Calculated properties

* tetragonal Tl6PbCd9Te6F14 (space group #119): derived from HSE06 and from an estimate of the branch point (r2SCAN+rVV10) shifted BPE referenced to the top of the valence band 0.78 eV
* hexagonal Sc3AlO2 (space group #194): r2SCAN enthalpy of formation -2.22 eV/atom
* MAX-phase Zr2InN(0001)/trirutile MgSb2O6(001): r2SCAN+rVV10 closest atomic contact across the interface 2.05 Å, interface dipole barrier -0.658 eV
* trigonal Ta2C(01-11)/cubic BP(110): r2SCAN+rVV10 closest atomic contact across the interface 1.78 Å, interface dipole barrier -0.866 eV
* amorphous Al0.6Y0.4O0.91N0.39 on 4H-SiC: dielectric-dependent PBE0 (remark: a learned potential made the glass) calculated dielectric film band gap (Eg) 4.67 eV
* orthorhombic Ru5Si3(110)/cubic Ge(110): r2SCAN+rVV10 closest atomic contact across the interface 2.44 Å, interface dipole barrier 0.218 eV
* face-centered cubic Au(111)/orthorhombic PbBr2(100), coincidence cell 4: r2SCAN+rVV10 (remark: this method failed a lab check: work of separation) work of separation per unit area 0.335 J/m²
* cubic TiIr3(110)/cubic Y2O3(110): r2SCAN+rVV10 (remark: this method failed a lab check: work of separation) work of separation per unit area 2.28 J/m²